First-principles data

formula	symmetry	theory	mean density of states in a window of roughly ±0.4 eV centred on E_F [states/eV per atom]
TiMo3CN3	P3m1, no. 156	DFT (LDA)	0.450